Compound, Symmetry, Functional, Result
Sr4N2ClF, R-3m, r²SCAN, minimum strontium–nitrogen bond distance d_min 2.59 Å; minimum strontium–fluorine bond distance d_min 2.77 Å; minimum strontium–chlorine bond distance d_min 3.12 Å
Sc4AuPSe2, P2/m, r²SCAN, interband imaginary permittivity ε″ at 3 eV 8.0; interband imaginary permittivity ε″ at 5 eV 9.0
VIr2Zn2, Cmmm, r²SCAN, vanadium 3d density of states at the Fermi energy per eV per vanadium atom 1.03; iridium 5d density of states at the Fermi energy per eV per iridium atom 0.40; zinc 3d density of states at the Fermi energy per eV per zinc atom 0.008
CuPaS3, Cmcm, r²SCAN, occupied S 3p band centre relative to the VBM -3.65 eV